Computed values

Q: What does r2SCAN+rVV10//rev-vdW-DF2 give for the reaction 1/2 [RhCl(PF3)2]2(g) + 3/2 Al(C2H5)3(g) → RhAl(s) + 1/2 Al(C2H5)Cl2(g) + 2 PF3(g) + 2 C2H4(g) + 2 C2H6(g) (remark: this method missed its lab check, putting depositions too far uphill)?
A: The ΔE_rxn (electronic) is -1.50 eV, the free energy of reaction, ΔGr, at 200 °C and a partial pressure of 1 bar for each gas is -4.69 eV, the free energy of reaction, ΔGr, at 300 °C and a partial pressure of 1 bar for each gas is -5.30 eV and the free energy of reaction, ΔGr, at 400 °C and a partial pressure of 1 bar for each gas is -5.89 eV.

Q: What does DFT-r2SCAN give for Al on Ga's site next to Hf on In's site in InGaZnO4 (P2/m) (Ga and Zn ordered in rows, charge +1, on the In site with 6 O at 2.17 to 2.23 Å, atom: Hf with 7 O at 2.07 to 2.34 Å, part of the defect)?
A: The ground-state partial charge on hafnium from Bader analysis is 2.66 e.